{"compound": "Ni3Cu (110)", "space_group": "P4/mmm, #123", "system": "8.7 Å film", "method": "DFT-PBEsol", "electron work function [eV]": 5.01}